r²SCAN molecular dynamics predicts that the recoil ejection of HfF4 from the surface of fluorinated monoclinic HfO2(001) (7.6 bridging F per nm²) after a further 0.9 replacements per nm² of O by 2 F (whole-group outward normal kick of HfF4 (shared ligands counted), surface bonds 3 Hf-O + 3 F-Hf, Hf depth 1.70 Å below the highest atom, 1.06 nm² cell at 0 K) (remark: not checked against measurements; may be off, as the trajectory didn't conserve energy well) has an estimated final outward KE of escaped HfF4 following a recoil of 12.74 eV of 1.50 eV.